Simulation summary

formula; space group; theory; remark; maximum zone-center phonon frequency (no LO-TO splitting) [cm-1]
Ca2Mo3O8; #2; r2SCAN+U; without LO-TO splitting; 663
Cu4HfTe4; P-43m; r²SCAN; without LO-TO splitting; 224
wurtz-stannite Cu2MgSiSe4; -; r²SCAN; without LO-TO splitting; 415
In2AlN3; #36; HSEsol; without LO-TO splitting; 709
Pb7Ti3O20; #65; r²SCAN; without LO-TO splitting; 697
ZnInAlO4; #63; r2SCANh; without LO-TO splitting; 800
Li3V5O10; #2; r2SCAN+U; without LO-TO splitting; 740
K2NaInP2; #72; HSE06; without LO-TO splitting; 273
Ca3BN3; P4/mmm; r²SCAN; without LO-TO splitting; 1723
AgZn2GaS4; #121; HSEsol; without LO-TO splitting; 373
Na2Ca3I8; #12; HSE06; without LO-TO splitting; 203
PbTi3O7; #11; r2SCANh; without LO-TO splitting; 842
Cs2Th2S5; #64; r2SCAN+rVV10; without LO-TO splitting; 328
PbTi2O6; #12; r2SCANh; without LO-TO splitting; 747
Na2ZnGeO4; #7; r2SCANh; without LO-TO splitting; 792
orthorhombic CaZrO3; Pnma; r²SCAN; without LO-TO splitting; 770